First-principles data

rev-vdW-DF2//r²SCAN+rVV10 run on otherwise clean Si(001)-(2×1) surface, reaction GeCl3* → GeCl2* + Cl* (decomposition of an adsorbed fragment; the group's Cl moves to a surface Si atom that is two bonds from its site, and its Ge atom bonds to a surface Si atom that is two bonds from its site) at the two atoms of one dimer (Si-GeCl3 and Si-Cl), 2.36 nm² cell (remark: r2SCAN+rVV10 missed its lab check on barriers; may be too high, as neighbouring dimers tilt alike at a saddle; the path was followed in a higher electronic state; the surface rearranged as it relaxed) finished: activation energy from the start of the reaction path = 0.27 eV, reverse barrier = 0.98 eV
HSE06-D3(BJ)//r²SCAN+rVV10 run on Ge(110) with every top Ge atom bearing a single F, etch step (*Ge)GeF3 + H(g) → *Ge• + GeHF3(g) (H• breaking the last Ge-Ge back bond; once the site has reacted with 2 F2), 1.36 nm² cell (remark: this method missed its lab check on barriers; a barrierless path may exist; its electronic state is in doubt; semilocal DFT tends to lower or remove radicals' barriers) finished: barrier height measured from the adsorbed state = 0.62 eV, TS energy relative to separated reactants = 0.60 eV
RPBE//r²SCAN+rVV10 run on OH-terminated α-cristobalite SiO2(101) with 4.9 OH nm⁻² as single silanols, reaction Sn-O-H* + ZrCl4 → Sn-O-ZrCl3* + HCl (next cycle's ligand exchange; following O-H* + SnCl4 → O-SnCl3* + HCl and then O-SnCl3* + H2O → O-SnCl2(OH)* + HCl and then O-SnCl2(OH)* + H2O → O-SnCl(OH)2* + HCl and then O-SnCl(OH)2* + H2O → O-Sn(OH)3* + HCl; the grafted Sn is bonded to one O and one OH of the surface), 1.63 nm² cell (remark: r2SCAN+rVV10 missed its lab check on barriers; a lower path may exist; the starting surface has a lower form) finished: intrinsic activation energy (adsorbed state to transition state) = 1.01 eV, E_TS relative to the separated reactants = 0.55 eV, E(TS) − E(adsorbed products) = 0.05 eV, overall activation energy (maximum energy increase from any state to any later state, including desorption) = 1.01 eV
rev-vdW-DF2//r²SCAN+rVV10 run on β-Si3N4(10-10) with a mixed termination of 4.5 NH2 nm⁻² and 4.5 NH nm⁻², etch step (*N)SiF3 + H2O(g) → *NH + SiF3(OH)(g) (H2O breaking the last Si-N back bond; once the site has reacted with 2 HF; the site also has a dative bond to *NH2), 1.32 nm² cell (remark: r2SCAN+rVV10 missed its lab check on barriers; a higher saddle may lie on the way) finished: barrier height ΔE‡ above the adsorbed pre-reaction complex = 0.77 eV, barrier height relative to the separated reactants = 0.15 eV